First-principles data

DD-RSH-CAM run on Ga3AlP4 (space group P-43m), interstitial N, an ordered alloy (remark: a lower state may be missing; this method missed its lab check) finished: (-/0) thermodynamic transition level above the valence band edge = 1.37 eV, (-/0) thermodynamic transition level below the conduction band edge = 1.01 eV
HSE run on monoclinic HfO2 (space group P21/c, no. 14), C dopant on an O site next to a Ca dopant on a Hf site, in its lowest form at each charge (remark: the pair may not be bound; its two charges lie on unlike sites or axes; not checked against measurements) finished: (3-/-) thermodynamic transition level above the valence band edge = 3.76 eV, pressure coefficient of ε(-1/-3) − E_V = 17 meV/GPa, d(E_C − E_T)/dp, -1/-3 level = -17 meV/GPa
HSE06 on r2SCAN geometries run on isolated In atom dissolved in a-SiOₓ of composition x = 1.75, mean over cells' lowest sites (remark: not checked against measurements; the glass is a bond-switching model; a charge between them is left out, as it didn't stay on the guest) finished: (+/3+) thermodynamic transition level above the valence band edge = 0.63 eV
DD-RSH-CAM run on 3R-MoS2 (space group R3m, no. 160), Pt dopant on a Mo site (remark: spin-orbit coupling matters here, and is left out; less sure for a partly filled d or f shell; a charge may not be stable) finished: (2-/-) thermodynamic transition level above the valence band edge = 1.14 eV, (2-/-) thermodynamic transition level below the conduction band edge = 0.18 eV
DD-r2SCAN run on zincblende InP, Ti dopant on an In site, net spin 0 μB at charge +1 and 1 μB at charge 0 finished: (0/+) thermodynamic transition level above the valence band edge = 0.73 eV, (0/+) thermodynamic transition level below the conduction band edge = 0.75 eV [expt.: InP (F-43m): defect level below the conduction band 0.63 eV (for Ti, donor, substitutional, DLTS)]
DD-RSH-CAM run on zincblende GaSb, Au interstitial (remark: an unsure finite-size correction; a lower state may be missing; spin-orbit coupling matters here, and is left out; less sure for a partly filled d or f shell; a charge may not be stable; this method missed its lab check) finished: (0/+) thermodynamic transition level above the valence band edge = 0.78 eV, (0/+) thermodynamic transition level below the conduction band edge = 0.24 eV, (-/0) thermodynamic transition level above the valence band edge = 0.93 eV, (-/0) thermodynamic transition level below the conduction band edge = 0.08 eV
r2SCAN+rVV10 with spin–orbit coupling run on As on Ga's site in free-standing monolayer GaSe (remark: an unsure charge correction; such values missed their lab check) finished: (2-/-) thermodynamic transition level above the valence band edge = 2.57 eV, (2-/-) thermodynamic transition level below the conduction band edge = 0.00 eV, Fermi-level position of the -1/-2 charge-state transition, with the vacuum level as zero = -3.49 eV
r²SCAN run on cubic BAs (space group F-43m), Fe on B's site, in its lowest form at each charge (remark: the spin is unsure; not checked against measurements) finished: (-/0) thermodynamic transition level above the valence band edge = 0.45 eV, pressure coefficient of ε(0/-1) − E_V = -7 meV/GPa, d(E_C − E_T)/dp, 0/-1 level = 0 meV/GPa
r²SCAN run on wurtzite GaN (space group P63mc), Be on Ga's site next to F on N's site, in its lowest form at each charge (remark: one charge would lose its carrier to a band; not checked against measurements) finished: (-/+) thermodynamic transition level above the valence band edge = 2.48 eV, pressure coefficient of ε(+1/-1) − E_V = -3 meV/GPa, d(E_C − E_T)/dp, +1/-1 level = 39 meV/GPa
HSE run on oxygen interstitial (O_i) in a-In-Ga-Zn-O with In:Ga:Zn = 2:1:3, at a site where it rests at charge 0 as a peroxide ion, with O bonded to Zn at 2.01 Å, Ga at 2.13 Å, Zn at 2.39 Å, and O bonded to Zn at 1.98 Å, Zn at 2.09 Å, In at 2.50 Å (remark: a learned potential made the glass; not checked against measurements, and a related check on crystals missed; one site in one model; includes a lasting rearrangement of the glass) finished: (2-/0) thermodynamic transition level above the valence band edge = 1.71 eV
r²SCAN run on HfZrO4 (space group Pc), Si on Hf's site next to a vacancy of O, on the O site with 2 Hf + 2 Zr neighbours at a mean 2.19 Å, net spin 1 μB at charge +1 and 0 μB at charge 0, in a metastable form at charge 0 (remark: one charge is never the lowest (negative U); this method missed its lab check) finished: (0/+) thermodynamic transition level above the valence band edge = 3.44 eV, (0/+) thermodynamic transition level below the conduction band edge = 1.03 eV
r²SCAN run on an extra Ir atom in amorphous Nb2O5, mean over cells' lowest sites (remark: not checked against measurements; a learned potential made the glass; a charge between them is left out, as it didn't stay on the guest) finished: (-/+) thermodynamic transition level above the valence band edge = 2.75 eV
r²SCAN run on amorphous Y2Si2O7 with one added Ru atom, mean over cells' lowest sites (remark: not checked against measurements; a learned potential made the glass) finished: (3+/4+) thermodynamic transition level above the valence band edge = 0.92 eV
DD-r2SCAN run on monoclinic Ga2O3, H interstitial next to a native O interstitial, net spin 1 μB at charge 0 and 0 μB at charge -1, in a metastable form at charge 0 (remark: one charge is never the lowest (negative U)) finished: (-/0) thermodynamic transition level above the valence band edge = 2.45 eV, (-/0) thermodynamic transition level below the conduction band edge = 3.09 eV
HSE run on rhombohedral AlLaO3, Fe dopant on an Al site, in its lowest form at each charge (remark: not checked against measurements) finished: (-/0) thermodynamic transition level above the valence band edge = 3.70 eV
DD-PBE0 on r2SCAN geometries run on amorphous ZrO2 with one added Mo atom, mean over cells' lowest sites (remark: not checked against measurements; a learned potential made the glass) finished: (5+/6+) thermodynamic transition level above the valence band edge = 1.94 eV, (4+/5+) thermodynamic transition level above the valence band edge = 2.66 eV, (3+/4+) thermodynamic transition level above the valence band edge = 3.08 eV
DD-r2SCAN run on β-Si3N4 (space group P63/m, no. 176), C dopant on a Si site next to a Ti dopant on a Si site, net spin 0 μB at charge -2 and 1 μB at charge -3, in a metastable form at charge -3 (remark: the spin is unsure) finished: (3-/2-) thermodynamic transition level above the valence band edge = 5.47 eV, (3-/2-) thermodynamic transition level below the conduction band edge = 1.48 eV
r²SCAN run on Si2N2O (space group Cmc21), Al on Si's site next to B on Si's site, in its lowest form at each charge (remark: its two charges lie on unlike sites or axes; not checked against measurements) finished: (-/0) thermodynamic transition level above the valence band edge = 0.47 eV, pressure coefficient of ε(0/-1) − E_V = 13 meV/GPa, d(E_C − E_T)/dp, 0/-1 level = 53 meV/GPa
HSE run on ferroelectric NbLiO3, Pd dopant on a Li site (remark: less sure for a partly filled d or f shell; the host's gap is unsure) finished: (+/3+) thermodynamic transition level above the valence band edge = 2.44 eV, (+/3+) thermodynamic transition level below the conduction band edge = 2.69 eV, (0/+) thermodynamic transition level above the valence band edge = 3.49 eV, (0/+) thermodynamic transition level below the conduction band edge = 1.64 eV, (-/0) thermodynamic transition level above the valence band edge = 3.81 eV, (-/0) thermodynamic transition level below the conduction band edge = 1.32 eV
HSE06 on r2SCAN geometries run on one excess Ag atom in amorphous Si-rich silicon nitride (SiN) hydrogenated to 13 at.% H, mean over cells' lowest sites (remark: not checked against measurements; the glass is a bond-switching model) finished: (-/+) thermodynamic transition level above the valence band edge = 1.63 eV
DD-r2SCAN run on rocksalt MgO, Ti dopant on a Mg site, net spin 1 μB at charge +1 and 2 μB at charge 0 finished: (0/+) thermodynamic transition level above the valence band edge = 5.89 eV, (0/+) thermodynamic transition level below the conduction band edge = 2.73 eV
HSE run on zinc-blende GaAs (space group F-43m), Pd on Ga's site, in its lowest form at each charge (remark: the spin is unsure) finished: (0/+) thermodynamic transition level above the valence band edge = 0.06 eV, pressure coefficient of ε(+1/0) − E_V = 0 meV/GPa, d(E_C − E_T)/dp, +1/0 level = 117 meV/GPa
r2SCAN+rVV10 with HSE06 band edges run on 2H-MoSe2, Li dopant on a Mo site finished: (2-/-) thermodynamic transition level above the valence band edge = 0.87 eV, (2-/-) thermodynamic transition level below the conduction band edge = 0.52 eV
HSE run on 2H-AlN, Sc dopant on an Al site next to an Al-site vacancy, net spin 2 μB at charge -1 and 1 μB at charge -2 finished: (2-/-) thermodynamic transition level above the valence band edge = 2.39 eV, (2-/-) thermodynamic transition level below the conduction band edge = 3.20 eV
HSE06 + a hydrogenic model with r2SCAN's band mass run on ordered AlSb0.5As0.5 (space group P-4m2, no. 115), K interstitial, an ordered alloy (remark: a lower state may be missing; spin-orbit coupling matters here, and is left out; this method missed its lab check) finished: (0/+) thermodynamic transition level above the valence band edge = 1.32 eV, (0/+) thermodynamic transition level below the conduction band edge = 0.02 eV
DD-RSH-CAM run on ordered Mg0.25Zn0.75Se (space group P-43m, no. 215), Sb dopant on a Zn site, an ordered alloy finished: (2+/3+) thermodynamic transition level above the valence band edge = 0.41 eV, (2+/3+) thermodynamic transition level below the conduction band edge = 2.96 eV, (+/2+) thermodynamic transition level above the valence band edge = 0.84 eV, (+/2+) thermodynamic transition level below the conduction band edge = 2.53 eV, (0/+) thermodynamic transition level above the valence band edge = 2.31 eV, (0/+) thermodynamic transition level below the conduction band edge = 1.06 eV
DD-r2SCAN run on 4H-SiC (space group P63mc, no. 186), Cl dopant on a C site next to a Mg dopant on a Si site, in its lowest form at each charge (remark: not checked against measurements) finished: (-/0) thermodynamic transition level above the valence band edge = 2.98 eV, pressure coefficient of ε(0/-1) − E_V = 7 meV/GPa, d(E_C − E_T)/dp, 0/-1 level = -4 meV/GPa
HSE run on rhombohedral TiBaO3 (space group R3m, no. 160), Au dopant on a Ti site (remark: spin-orbit coupling matters here, and is left out; less sure for a partly filled d or f shell; the host's gap is unsure) finished: (-/+) thermodynamic transition level above the valence band edge = 1.62 eV, (-/+) thermodynamic transition level below the conduction band edge = 2.53 eV, (2-/-) thermodynamic transition level above the valence band edge = 2.24 eV, (2-/-) thermodynamic transition level below the conduction band edge = 1.92 eV, (3-/2-) thermodynamic transition level above the valence band edge = 2.78 eV, (3-/2-) thermodynamic transition level below the conduction band edge = 1.38 eV
DD-RSH-CAM run on ordered AlSb0.75As0.25 (space group P-43m, no. 215), Bi dopant on an Al site, an ordered alloy (remark: spin-orbit coupling matters here, and is left out; a charge may not be stable) finished: (+/2+) thermodynamic transition level above the valence band edge = 0.20 eV, (+/2+) thermodynamic transition level below the conduction band edge = 1.27 eV
G0W0 from r2SCAN + r2SCAN relaxation energies run on Al2MgO4 spinel, Pt dopant on a Mg site (remark: spin-orbit coupling matters here, and is left out; less sure for a partly filled d or f shell; the host's gap may be too narrow; not converged with the cell's size; not checked against measurements) finished: (2-/-) thermodynamic transition level above the valence band edge = 5.61 eV
DD-RSH-CAM run on zircon-type ZrSiO4, Ge dopant on a Zr site finished: (2-/0) thermodynamic transition level above the valence band edge = 4.75 eV, (2-/0) thermodynamic transition level below the conduction band edge = 3.25 eV
DD-RSH-CAM run on zinc-blende ZnS (space group F-43m), interstitial N (remark: a lower state may be missing; this method missed its lab check) finished: (0/+) thermodynamic transition level above the valence band edge = 1.58 eV, (0/+) thermodynamic transition level below the conduction band edge = 2.52 eV, (-/0) thermodynamic transition level above the valence band edge = 2.96 eV, (-/0) thermodynamic transition level below the conduction band edge = 1.13 eV